Calculated properties

Compound & System & Method & Remark & Total electron impact ionisation cross-section at 50 eV [Å²] & Total electron impact ionisation cross-section at 70 eV [Å²] & Total electron impact ionisation cross-section at 100 eV [Å²] & Total electron impact ionisation cross-section at 200 eV [Å²] & Total electron impact ionisation cross-section at 500 eV [Å²] & Total electron impact ionisation cross-section at 1000 eV [Å²] \\
\hline
gaseous GaH2(OH2) & name: aquadihydridogallium & binary-encounter-Bethe (BEB) theory on Hartree-Fock orbitals with an ωB97M-V threshold & not checked against measurements & 6.36 & 6.60 & 6.38 & 5.17 & 3.23 & 2.05 \\